DFT results

According to PBEsol, Al2SiTi (space group Cmcm, orthorhombic) has a lowest ω_opt(Γ) (< 0 if imaginary) of 120.5 1/cm, a λ of 0.335 and an electron MFP at 300 K of 6.557 nm.
At the r²SCAN level, TaPt3 (space group Pm-3m) shows a lowest ω_opt(Γ) (< 0 if imaginary) of 97.81 1/cm.
At the LDA level, CaPd2Sn (space group C2/m) shows an electronic density of states near the Fermi level (within about 0.4 eV) of 0.478 states/eV per atom.
According to MACE-MPA-0 (machine-learned potential), AlMo2Ru (space group Immm, orthorhombic) has an atomic volume of 14.8 Å³/atom.
At the PBEsol level, AlAs5In4 (space group I-4m2, tetragonal) shows a bulk modulus B_0 of 58 GPa.
According to PET-OMat-S (machine-learned potential), TaNb2C2 (space group P4/mbm) has an atomic volume of 12.4 Å³/atom.
According to r2SCAN+rVV10+SOC, MoW3 (space group Pmm2, orthorhombic) has a ΔE_f of 0.12 eV atom⁻¹.
According to LDA, Br6Na2PbSr (space group R3, rhombohedral) has an atomic volume of 30.9 Å³/atom.